Simulation summary

[r2SCAN+rVV10 on rev-vdW-DF2 geometries] pristine (111) facet of Ir, ordered monolayer of the alcohol C4H10O (R-OH → RO* + ½ H2, R = butyl), 1-molecule cell, 3.93 molecules/nm² (remark: not checked against measurements; a thicker slab probably binds a little more strongly): SAM formation energy per molecule vs the unfunctionalized surface and gas-phase precursor (negative if exothermic) = -0.37 eV
[r2SCAN] P substituting for Ni at the coincidence interface of Pnma NiSi(010) with Ta-terminated WC-type TaN(0001), one solute atom per 1.42 nm², matched at 5:19 surface cells, rotated by 7.4°, TaN strained by 3.5% and -3% (remark: this method missed its lab check; an idealized interface, with no sites tried inside the TaN; the host has moments that may be an artifact; the conductor would break within itself first): Rice-Wang ΔW_sep per solute, solute retained on the cleaved NiSi surface (< 0 embrittling) = -1.55 eV, ΔW_sep (solute on the NiSi fracture surface) = -0.17 J/m²
[r2SCAN] Ru (P63/mmc), Ta-O pair (Ta on Ru's site and interstitial O), 96-site supercell, 1.91 Å apart, sharing no host neighbours, O beside 3 Ru (remark: not checked against measurements): binding energy of the complex (positive if association is favoured) = 0.406 eV
[PBEsol on HSE06 geometries] zinc-blende indium phosphide (F-43m), As-on-In substitution, charge +1, spin 1/2, about Td symmetry, nucleus: P with 4 In at 2.56 to 2.57 Å, 4.23 Å from the atom with the most spin, mean of 12 alike (remark: the isotropic part lacks core polarization; in a test radical the isotropic part was over 25% off the all-electron value): ³¹P Fermi contact hyperfine constant = 19.9 MHz, anisotropic part of the ³¹P hyperfine tensor, (A∥ − a_iso)/2 = 3.55 MHz